Simulation summary

r²SCAN on HSE06 geometries run on gallium(III) nitride, indium–lithium defect pair (InGa–LiGa), charge 0, spin 1, about C1 symmetry, nucleus: Ga with 4 N at 1.93 to 1.95 Å, 3.32 Å from the atom with the most spin (remark: the isotropic part lacks core polarization; in a test radical the isotropic part was over 25% off the all-electron value) finished: A_iso(⁶⁹Ga) = -48.1 MHz, b(⁶⁹Ga) (axial hf term, A∥ = a + 2b) = -0.64 MHz
r²SCAN+rVV10//rev-vdW-DF2 run on the reaction Al(N(CH3)2)I* → AlI* + N(CH3)2* on Al/Cu-terminated θ-CuAl2(101) (remark: the same calculation in rev-vdW-DF2 missed its lab check) finished: transition-state energy relative to the adsorbed reactant = 0.83 eV